Compound	Symmetry	System	Functional	Remark	Result
orthorhombic TiSi2	No. 63	randomly distributed Ti vacancies, defect-to-lattice-site ratio 12.1:100, corresponding to 36% of the titanium positions	GGA-PBEsol	a cell changed shape, which a film might not allow	typical spacing from one titanium atom to the closest other titanium atom 3.13 Å; typical interatomic distance from titanium to the closest silicon atom 2.53 Å; typical spacing from one silicon atom to the closest other silicon atom 2.43 Å
cubic TiC	No. 225	randomly distributed Ti vacancies, defect-to-lattice-site ratio 5.8:100, corresponding to 12% of the titanium positions	GGA-PBEsol	many defects may have changed form on relaxing; some light atoms bonded to each other	typical spacing from one titanium atom to the closest other titanium atom 2.99 Å; typical interatomic distance from titanium to the closest carbon atom 2.11 Å; typical spacing from one carbon atom to the closest other carbon atom 2.97 Å
TiSi	Pnma	randomly placed Ti vacancies, 6.2 per 100 lattice sites, or 12% of the Ti sites	GGA-PBEsol	-	typical spacing from one titanium atom to the closest other titanium atom 3.14 Å; typical interatomic distance from titanium to the closest silicon atom 2.53 Å; typical spacing from one silicon atom to the closest other silicon atom 2.37 Å